Simulation summary

| Formula | Space group | Case | Method | Result |
|---|---|---|---|---|
| HgCdMg2SeTe3 | Pm | - | BLYP+D3 | electron effective mass 0.11 m_e |
| CoC4N6 | Pnnm | sulfur on the nitrogen site (next to 1 C), 1 in 24 | r2SCAN | net μ_spin per cell 5 μB; highest spin magnetic moment among all atomic sites 1.499 μB |
| NiIrSe4 | C2/m | - | r2SCAN+D3(BJ) | formation energy per atom -0.3 eV atom⁻¹ |
| Pt3Rh | R-3m | - | HSE06 | mean density of states in a window of roughly ±0.2 eV centred on EF 1.344 states/eV per atom; mean carrier speed at the Fermi energy 4.408 10⁵ m/s |